* SnNbF6 (P21/c): r2SCAN+rVV10 cell volume per atom 14.3 Å3/atom
* TaVI6 (P42/m): r2SCAN+U+rVV10 cell volume per atom 38.2 Å3/atom
* TaGa2Ge2 (P4mm), no spin: r2SCAN meta-GGA cell volume per atom 18.8 Å3/atom
* ordered Hf0.5Zr1.5C (P-6m2, #187): r2SCAN meta-GGA cell volume per atom 16.8 Å3/atom
* Ca2AlVO6 (Cc): r2SCANh cell volume per atom 10.3 Å3/atom
* Mg6Ti8N7 (P-3m1, #164): DFT (PBEsol) cell volume per atom 13.0 Å3/atom
* Mn2Ti3N5 (P4/mmm, #123): r2SCAN meta-GGA cell volume per atom 9.4 Å3/atom
* Sr3NiPt5 (Imma, #74), spin-unpolarized: r2SCAN meta-GGA cell volume per atom 23.0 Å3/atom
* Zr2Ge3 (Immm): r2SCAN meta-GGA cell volume per atom 18.8 Å3/atom
* YNiTiS5 (P1, #1): r2SCAN+rVV10 cell volume per atom 19.6 Å3/atom
* CrZr2AsSe4 (P3m1): r2SCAN+rVV10 cell volume per atom 23.5 Å3/atom
* Co2Rh4Be2Al3 (I4/mmm, #139): r2SCAN meta-GGA cell volume per atom 11.9 Å3/atom